PBEsol on r2SCAN geometries gives Ir dissolved in MoSi2 in No. 139 (Δμi ≤ 0 and vacancy E_f ≥ 0 as the only bounds on the rich limits, no limits from other compounds) (remark: not checked against measurements; may not be converged with the cell's size; this route is in doubt) an equilibrium interstitial diffusion activation energy Q in the Mo-rich limit, measured from its lowest-energy site of 6.47 eV and an equilibrium interstitial diffusion activation energy Q in the Si-rich limit, measured from its lowest-energy site of 8.28 eV.
HSE06 predicts that the tin–vacancy pair (V_C–Sn_C) in diamond (C) (charge +1, spin 1/2, about C2h symmetry, nucleus: C with 3 C at 1.51 Å and 1 Sn at 2.09 Å, with the most spin, mean of 2 alike) has a ¹³C hyperfine A-tensor eigenvalue closest to zero of 46.6 MHz, a ¹³C hyperfine principal value A2 (intermediate in magnitude) of 47.1 MHz, a ¹³C hyperfine principal value Azz (largest in magnitude) of 133 MHz and a core polarisation term of the ¹³C isotropic HFCC of -33.2 MHz.
r2SCAN+rVV10 predicts that the etch step (*As)2(*AsH)GaF → the surface without it + GaF(g) (GaF leaving; once the site has reacted with 1 HF) on GaAs(110) (clean surface) (1.35 nm² supercell) has a zero-point energy correction to ΔE_rxn, products separated of -0.07 eV.
HSE06 gives the sulfur-germanium pair (S_Si–Ge_Si) in Si-I (charge +1, spin 1/2, about C3v symmetry, nucleus: Si with 4 Si at 2.35 to 2.36 Å, 7.97 Å from the atom with the most spin, mean of 3 alike) (remark: the isotropic part lacks core polarization) a Si-29 contact hyperfine constant of -11.2 MHz and a silicon-29 dipolar hyperfine coupling constant (A∥ − A_iso)/2 of -0.49 MHz.
r2SCAN ΔSCF on r2SCAN+rVV10 geometries gives an O atom (in O2; bonded to O, and to Pt of the surface) of reacted O3 (split into O2 (on Pt) and O (on Pt)) on clean (111) surface of platinum (0.94 nm⁻² coverage) (remark: other products may be lower) an O 1s binding energy (referenced to the Fermi level, calibrated to one measured line) of 530.56 eV.
LAK on r2SCAN geometries predicts that 4H-SiC:N (P63mc, 0.781% of Si sites, [N] = 3.8×10²⁰ cm⁻³) (charge-neutral periodic doping, quasicubic site bonded to 4 carbon atoms, cell fixed to the undoped r2SCAN lattice, dopant site symmetry m, no spin-orbit interaction) (remark: not checked against measurements; another form is close in energy, and other methods may prefer it) has a theoretical average energy of the spin-majority N p gap state, referenced to the valence-band maximum of 1.06 eV, a theoretical E_min − E_VBM of the majority-spin N p in-gap band of 0.94 eV, a theoretical top of the majority-spin N p level in the gap above the valence band edge of 1.12 eV, an in-gap N p-level filling (majority spin) of 100 % and a fraction on the nitrogen atom of the majority-spin N p level in the gap of 35 %.
RPBE//rev-vdW-DF2 predicts that the dissociation of adsorbed MoCl5 into adsorbed MoCl4 and Cl on Al-precovered Mo(321) (5.4 Al atoms per nm²) (1.11 nm² surface supercell) (remark: the clean surface was searched harder than the layer; the clean surface's value is doubtful; the top lies below the separated reactants or products) has a transition-state energy relative to that on the clean surface, both referenced to the gas phase of 1.83 eV.
HSE06-D3(BJ)//r2SCAN+rVV10 gives the reaction O-H* + ZnEt2 → O-ZnEt* + C2H6 (first ligand exchange) on hydroxylated MgO(111), with 13.1 bridging OH per nm² (0.91 nm² surface cell) a theoretical thin-slab band gap with surface states for the starting surface of 3.84 eV, a highest occupied level of the slab relative to the vacuum level before the reaction of -4.51 eV, a vacuum-aligned lowest empty level of the slab before the surface reaction of -0.67 eV, a theoretical band gap of the thin slab at the transition state (surface states included) of 2.69 eV, a theoretical thin-slab band gap including surface states after the reaction and removal of any gaseous product of 3.79 eV and a vacuum-referenced highest occupied level of the reacted slab once any volatile product has desorbed of -5.50 eV.
r2SCAN ΔSCF on HSE06+D3(BJ) geometries gives an O atom (bonded to 3 Hf at 2.02 to 2.11 Å; 2.7 Å from the defect's centre; 4.5 Å into the amorphous HfO2 from the other interface) at interstitial H (charge +1; 6.7 Å into the amorphous HfO2 from the interface) in a stack of a-HfO2-coated WSe2 monolayer (remark: atoms' shifts narrowly missed their lab check; one small model of the interface; includes a wider rearrangement of the stack) a core-level shift (CLS) of O 1s from its mean binding energy inside the pristine (defect-free) amorphous HfO2 of 0.02 eV.
ωB97M-V/SMD//B3LYP-D4 gives SiGe oxide etching by OH⁻(aq) (cluster Ge(OH)F2-OSiH3, Ge-O bond broken) (with 3 extra explicit water molecules and 1 M etchant, via an associative route) (remark: this method missed its lab check) a ΔG(INT3, adduct) vs. separated reactants at 25 °C of -76.3 kJ/mol, a fourth transition-state free energy with respect to infinitely separated reactants (2 hydrogen transfers, 25 °C) of -41.9 kJ/mol, a ΔG of adduct intermediate IM4 with respect to the separate reactants at 25 °C of -62.2 kJ/mol, a relative free energy ΔG of the Ge–O bond-breaking transition state TS5 at 25 °C (separated reactants taken as zero) of -60.0 kJ/mol and a Gibbs free energy of the product complex relative to the separated reactants at 25 °C of -91.3 kJ/mol.
r2SCAN predicts that a Zn atom (bonded to 4 O; 2.56 Å from the defect) at an O vacancy with one H 4.1 Å away (charge +1; as H on metal; the missing O was bonded to 2 Ga and 1 Zn; the metals nearest to the vacant site are Zn at 2.0 Å, Ga at 2.5 Å, Ga at 3.3 Å, In at 3.6 Å and In at 3.7 Å) in low-density non-crystalline InGaZnO4 (mass density 4.75 g/cm³) (remark: such values missed their lab check; a learned potential made the glass; includes a lasting rearrangement of the glass) has a C_Q(⁶⁷Zn) of 29.7 MHz and an asymmetry ηQ of the quadrupole coupling tensor of 0.73.
optB88-vdW//rev-vdW-DF2 gives CH3CH2OH* → CH3CH2O* + H* on Ru(0001) with 1.3 hfac ligands per nm² preadsorbed (1.59 nm² cell, hfac: hexafluoroacetylacetonate) (remark: the same calculation in rev-vdW-DF2 missed its lab check on clean surfaces' barriers; the barrier may be too high, as the path starts above the reactants' lowest state; any barrier to entering the layer is left out) a transition-state energy relative to the gas-phase reactant of -0.17 eV.
r2SCAN gives Ga-doped monoclinic Hf0.5Zr0.5O2 (P21/c) with Ga on 12.5% of cation sites and charge-compensating vacancies on 3.12% of O sites (coherent with the (001) plane of the polar phase at -2% biaxial strain, in its own most stable orientation, one SQS supercell (Hf14Zr14Ga4O62)) (remark: not checked against measurements) a film energy relative to the polar orthorhombic phase (Pca2_1) film of -48.6 meV per formula unit.
RPBE predicts that a Si dangling bond (backed by three C) near the interface of SiO2 on the polar faces of 4H-SiC (0.8 Å into the 4H-SiC from interface 1, the Si face, (0001), of 4H-SiC against SiO2, total charge 0, reaction: Si-H → bare Si + H on a nearby anion) (remark: one path at one site in one model; the end is hardly a minimum; the same calculation in HSE06 missed its lab check) has a reverse activation energy of 0.01 eV and a reaction energy, ΔE of 2.81 eV.
LAK on r2SCAN geometries gives a Ga atom (bonded to 4 O; 3.62 Å from the defect) at an O vacancy holding one H (charge -1; as H on metal; the missing O was bonded to 1 In, 1 Ga and 1 Zn; nearest metals Zn at 1.5 Å, Ga at 1.8 Å, In at 2.0 Å, Ga at 2.7 Å and Zn at 3.5 Å) in amorphous In-Ga-Zn oxide (In:Ga:Zn = 2:1:1) (remark: such values missed their lab check; a learned potential made the glass; the structure isn't a minimum in HSE06; it may ionize in a larger cell; metals trap two of the electrons, and in HSE06 such forms are almost never as stable as charge +1) a ⁷¹Ga quadrupole coupling C_Q (eQV_zz/h) of 20.1 MHz.
HISS gives Sc on Hf's site next to a vacancy of O in monoclinic HfO2 in P21/c (on the O site with 3 Hf neighbours at a mean 2.08 Å, net spin 1 μB at charge 0 and 0 μB at charge -1, in a metastable form at charge -1) (remark: such barriers missed their lab check, and real ones can be far lower) a classical electron trapping barrier from configuration-coordinate potential energy curves, defect charge 0 before capture of 0.03 eV and a Marcus-theory energy barrier to electron capture, initial charge 0 of 0.02 eV.